Sr₂ZnO₂I₂ (I4/mmm), free-standing 2D crystal, number of layers: 1; rVV10; ionization potential (IP) 5.42 eV
ZrTiAg, (100) film, about 9 Å thick, with Li for the outermost Ag; DFT-r2SCAN; magnetic moment 0.31 μ_B/atom
CdHg₂SSe₂(100) (Cmc2₁), 19.2 Å thin film; DFT-PBEsol; specific surface energy 0.18 J/m²
Hf4RuZn3 (P4/mmm), (110) surface, 11.5 Å film; DFT-HSE06; electron work function 4.43 eV